Computed values

a-InZnO (In:Zn = 5:1), In atom (bonded to 4 O; to 5 O without the defect; 3.26 Å from the defect) at interstitial H (charge -1; as a hydroxyl; nearest metals In at 2.7 Å, In at 2.7 Å, In at 2.9 Å, In at 3.3 Å and In at 3.3 Å); LAK on r2SCAN geometries (remark: such values missed their lab check, which had only other elements; a learned potential made the glass; metals trap two of the electrons, and in HSE06 such forms are almost never as stable as charge +1; includes a lasting rearrangement of the glass); quadrupole coupling constant C_Q of ¹¹⁵In: -242 MHz
In-Ga-Zn oxide (amorphous, 3:2:1 metal atomic ratio), In atom (bonded to 5 O at 2.08 to 2.28 Å), no defects, quench #3; r2SCAN with semicore states (remark: such values missed their lab check, which had only other elements; a learned potential made the glass; the sign means little, as η is near 1); quadrupole coupling constant C_Q of ¹¹⁵In: 112 MHz
a-InZnO (In:Zn = 2:1), In atom (bonded to 5 O; 3.98 Å from the defect) at interstitial H (charge +1; as a hydroxyl; nearest metals In at 2.6 Å, In at 2.6 Å, In at 2.7 Å, Zn at 2.8 Å and Zn at 2.9 Å); LAK on r2SCAN geometries (remark: such values missed their lab check, which had only other elements; a learned potential made the glass); quadrupole coupling constant C_Q of ¹¹⁵In: 311 MHz
a-InGaO (In:Ga = 2:1), In atom (bonded to 6 O at 2.12 to 2.40 Å), no defects, quench #8; r2SCAN with semicore states (remark: such values missed their lab check, which had only other elements; a learned potential made the glass); quadrupole coupling constant C_Q of ¹¹⁵In: 164 MHz
a-InGaO (In:Ga = 3:1), In atom (bonded to 7 O; to 6 O without the defect; 2.42 Å from the defect) at interstitial H (charge -1; as a hydroxyl; nearest metals In at 2.4 Å, Ga at 2.6 Å, In at 2.6 Å, In at 2.7 Å and In at 2.8 Å); HSE06 on r2SCAN geometries (remark: such values missed their lab check, which had only other elements; a learned potential made the glass; it may ionize in a larger cell; metals trap two of the electrons, and in HSE06 such forms are almost never as stable as charge +1); quadrupole coupling constant C_Q of ¹¹⁵In: 107 MHz
In-Ga-Zn oxide (amorphous, 10:1:1 metal atomic ratio), In atom (bonded to 6 O at 2.09 to 2.35 Å), no defects, quench #7; LAK on r2SCAN geometries (remark: such values missed their lab check, which had only other elements; a learned potential made the glass); quadrupole coupling constant C_Q of ¹¹⁵In: 232 MHz